Task: estimate the r2SCAN result for IrO₂F (space group Cc).
Answer: volume-specific absorption cross-section σ_abs/V of a small sphere in H₂O (400–700 nm) 22 μm²/μm³ and volume-specific absorption cross-section σ_abs/V of a small sphere in H₂O (700–1350 nm) 11 μm²/μm³

Task: estimate the r2SCAN result for W₄Pt₅Cu (space group P4/mmm).
Answer: volume-specific absorption cross-section σ_abs/V of a small sphere in H₂O (400–700 nm) 10 μm²/μm³ and volume-specific absorption cross-section σ_abs/V of a small sphere in H₂O (700–1350 nm) 3.7 μm²/μm³

Task: estimate the r2SCAN result for V4GaAl (space group P4/mmm).
Answer: volume-specific absorption cross-section σ_abs/V of a small sphere in H₂O (400–700 nm) 9.2 μm²/μm³ and volume-specific absorption cross-section σ_abs/V of a small sphere in H₂O (700–1350 nm) 3.9 μm²/μm³

Task: estimate the r2SCAN result for Pd14ZnBi (space group P4/mmm).
Answer: volume-specific absorption cross-section σ_abs/V of a small sphere in H₂O (400–700 nm) 17 μm²/μm³ and volume-specific absorption cross-section σ_abs/V of a small sphere in H₂O (700–1350 nm) 3.7 μm²/μm³

Task: estimate the r2SCAN result for Pd2CuAg (space group R-3m).
Answer: volume-specific absorption cross-section σ_abs/V of a small sphere in H₂O (400–700 nm) 20 μm²/μm³ and volume-specific absorption cross-section σ_abs/V of a small sphere in H₂O (700–1350 nm) 5.0 μm²/μm³

Task: estimate the r2SCAN result for La3Pd3Zn8 (space group Immm).
Answer: volume-specific absorption cross-section σ_abs/V of a small sphere in H₂O (400–700 nm) 20 μm²/μm³ and volume-specific absorption cross-section σ_abs/V of a small sphere in H₂O (700–1350 nm) 4.8 μm²/μm³

Task: estimate the r2SCAN result for Y₃Mg₃PdZn₂ (space group P6̄2m).
Answer: volume-specific absorption cross-section σ_abs/V of a small sphere in H₂O (400–700 nm) 27 μm²/μm³ and volume-specific absorption cross-section σ_abs/V of a small sphere in H₂O (700–1350 nm) 6.2 μm²/μm³

Task: estimate the r2SCAN result for YTh₂B₆C₃ (space group P6/mmm).
Answer: volume-specific absorption cross-section σ_abs/V of a small sphere in H₂O (400–700 nm) 17 μm²/μm³ and volume-specific absorption cross-section σ_abs/V of a small sphere in H₂O (700–1350 nm) 9.0 μm²/μm³

Q: What does r2SCAN give for Ni₃Zn₅ (space group Cmmm)?
A: The volume-specific absorption cross-section σ_abs/V of a small sphere in H₂O (400–700 nm) is 18 μm²/μm³ and the volume-specific absorption cross-section σ_abs/V of a small sphere in H₂O (700–1350 nm) is 5.4 μm²/μm³.

Task: estimate the r2SCAN result for CeCm₄N₅ (space group R3̄m).
Answer: volume-specific absorption cross-section σ_abs/V of a small sphere in H₂O (400–700 nm) 13 μm²/μm³ and volume-specific absorption cross-section σ_abs/V of a small sphere in H₂O (700–1350 nm) 6.5 μm²/μm³

Q: What does r2SCAN+rVV10 give for Y₆Sb₂PTe₃ (space group C2/m)?
A: The volume-specific absorption cross-section σ_abs/V of a small sphere in H₂O (400–700 nm) is 11 μm²/μm³ and the volume-specific absorption cross-section σ_abs/V of a small sphere in H₂O (700–1350 nm) is 14 μm²/μm³.

Task: estimate the r2SCAN result for Ca₅In₆ (space group Immm).
Answer: volume-specific absorption cross-section σ_abs/V of a small sphere in H₂O (400–700 nm) 26 μm²/μm³ and volume-specific absorption cross-section σ_abs/V of a small sphere in H₂O (700–1350 nm) 4.9 μm²/μm³

Q: What does r2SCAN give for LaAg8Ga4 (space group I4/mmm)?
A: The volume-specific absorption cross-section σ_abs/V of a small sphere in H₂O (400–700 nm) is 19 μm²/μm³ and the volume-specific absorption cross-section σ_abs/V of a small sphere in H₂O (700–1350 nm) is 3.4 μm²/μm³.

Task: estimate the r2SCAN result for SrCaZn₂ (space group Amm2).
Answer: volume-specific absorption cross-section σ_abs/V of a small sphere in H₂O (400–700 nm) 49 μm²/μm³ and volume-specific absorption cross-section σ_abs/V of a small sphere in H₂O (700–1350 nm) 4.5 μm²/μm³

Task: estimate the r2SCAN result for Ta₂RuRh (space group I4/mmm).
Answer: volume-specific absorption cross-section σ_abs/V of a small sphere in H₂O (400–700 nm) 8.8 μm²/μm³ and volume-specific absorption cross-section σ_abs/V of a small sphere in H₂O (700–1350 nm) 6.5 μm²/μm³

Q: What does r2SCAN+rVV10 give for SrNiBi2 (space group P4/nmm)?
A: The volume-specific absorption cross-section σ_abs/V of a small sphere in H₂O (400–700 nm) is 29 μm²/μm³ and the volume-specific absorption cross-section σ_abs/V of a small sphere in H₂O (700–1350 nm) is 5.9 μm²/μm³.

Task: estimate the r2SCAN result for LaMg₆Ag (space group R3̄m).
Answer: volume-specific absorption cross-section σ_abs/V of a small sphere in H₂O (400–700 nm) 15 μm²/μm³ and volume-specific absorption cross-section σ_abs/V of a small sphere in H₂O (700–1350 nm) 3.4 μm²/μm³

Q: What does r2SCAN give for MgZn₁₁Ga (space group C2/m)?
A: The volume-specific absorption cross-section σ_abs/V of a small sphere in H₂O (400–700 nm) is 5.4 μm²/μm³ and the volume-specific absorption cross-section σ_abs/V of a small sphere in H₂O (700–1350 nm) is 1.5 μm²/μm³.

Task: estimate the r2SCAN result for VAlB₄ (space group P6/mmm).
Answer: volume-specific absorption cross-section σ_abs/V of a small sphere in H₂O (400–700 nm) 15 μm²/μm³ and volume-specific absorption cross-section σ_abs/V of a small sphere in H₂O (700–1350 nm) 5.1 μm²/μm³

Task: estimate the r2SCAN result for Ti₂Rh₃Ge (space group Cmmm).
Answer: volume-specific absorption cross-section σ_abs/V of a small sphere in H₂O (400–700 nm) 8.6 μm²/μm³ and volume-specific absorption cross-section σ_abs/V of a small sphere in H₂O (700–1350 nm) 4.7 μm²/μm³

Task: estimate the r2SCAN result for PdAuGa4 (space group I41/amd).
Answer: volume-specific absorption cross-section σ_abs/V of a small sphere in H₂O (400–700 nm) 14 μm²/μm³ and volume-specific absorption cross-section σ_abs/V of a small sphere in H₂O (700–1350 nm) 2.8 μm²/μm³

Q: What does r2SCAN give for Hf₃Cu₂Zn₃ (space group P6̄2m)?
A: The volume-specific absorption cross-section σ_abs/V of a small sphere in H₂O (400–700 nm) is 17 μm²/μm³ and the volume-specific absorption cross-section σ_abs/V of a small sphere in H₂O (700–1350 nm) is 5.0 μm²/μm³.

Q: What does r2SCAN+rVV10 give for CuZnSn₂As₄ (space group I4̄)?
A: The volume-specific absorption cross-section σ_abs/V of a small sphere in H₂O (400–700 nm) is 11 μm²/μm³ and the volume-specific absorption cross-section σ_abs/V of a small sphere in H₂O (700–1350 nm) is 8.6 μm²/μm³.

Task: estimate the r2SCAN result for CaLa₂Ir₉ (space group R3̄m).
Answer: volume-specific absorption cross-section σ_abs/V of a small sphere in H₂O (400–700 nm) 11 μm²/μm³ and volume-specific absorption cross-section σ_abs/V of a small sphere in H₂O (700–1350 nm) 3.5 μm²/μm³

Q: What does r2SCAN give for LaMn₃Ge₂ (space group P6₃/mmc)?
A: The volume-specific absorption cross-section σ_abs/V of a small sphere in H₂O (400–700 nm) is 16 μm²/μm³ and the volume-specific absorption cross-section σ_abs/V of a small sphere in H₂O (700–1350 nm) is 6.8 μm²/μm³.

Task: estimate the r2SCAN result for SrNi₂BiSb (space group P2₁/m).
Answer: volume-specific absorption cross-section σ_abs/V of a small sphere in H₂O (400–700 nm) 20 μm²/μm³ and volume-specific absorption cross-section σ_abs/V of a small sphere in H₂O (700–1350 nm) 8.6 μm²/μm³

Q: What does r2SCAN give for NbV₂Ru₃ (space group P4/mmm)?
A: The volume-specific absorption cross-section σ_abs/V of a small sphere in H₂O (400–700 nm) is 6.4 μm²/μm³ and the volume-specific absorption cross-section σ_abs/V of a small sphere in H₂O (700–1350 nm) is 3.1 μm²/μm³.

Task: estimate the r2SCAN result for Nb₂C (diniobium carbide) (space group Pbcn).
Answer: volume-specific absorption cross-section σ_abs/V of a small sphere in H₂O (400–700 nm) 12 μm²/μm³ and volume-specific absorption cross-section σ_abs/V of a small sphere in H₂O (700–1350 nm) 4.4 μm²/μm³

Q: What does r2SCAN give for IrPt₃Ge₄ (space group Pm)?
A: The volume-specific absorption cross-section σ_abs/V of a small sphere in H₂O (400–700 nm) is 10 μm²/μm³ and the volume-specific absorption cross-section σ_abs/V of a small sphere in H₂O (700–1350 nm) is 4.4 μm²/μm³.

Q: What does r2SCAN give for Sr₂Ag₄In₃Ga (space group P4̄m2)?
A: The volume-specific absorption cross-section σ_abs/V of a small sphere in H₂O (400–700 nm) is 37 μm²/μm³ and the volume-specific absorption cross-section σ_abs/V of a small sphere in H₂O (700–1350 nm) is 3.4 μm²/μm³.

Task: estimate the r2SCAN result for PdAg2Zn4 (space group P2/m).
Answer: volume-specific absorption cross-section σ_abs/V of a small sphere in H₂O (400–700 nm) 18 μm²/μm³ and volume-specific absorption cross-section σ_abs/V of a small sphere in H₂O (700–1350 nm) 2.0 μm²/μm³

Q: What does r2SCAN give for PrNi₂Sb₂ (space group P4/nmm)?
A: The volume-specific absorption cross-section σ_abs/V of a small sphere in H₂O (400–700 nm) is 17 μm²/μm³ and the volume-specific absorption cross-section σ_abs/V of a small sphere in H₂O (700–1350 nm) is 6.5 μm²/μm³.